Computed values

Calculations on the H2O/2OH defect from one additional water molecule in reduced-density a-InGaZnO<sub>4</sub> (5.24 g/cm³) (at a site beside a void where it rests at charge 0 as two hydroxyls, with O bonded to Ga at 1.89 Å, In at 2.20 Å, and O bonded to Zn at 2.11 Å, Zn at 2.12 Å, In at 2.28 Å) with r2SCAN (remark: a learned potential made the glass; not checked against measurements, and a related check on crystals missed; one site in one model; includes a lasting rearrangement of the glass) yield an energy change on splitting the molecule into two hydroxyl groups of -0.17 eV.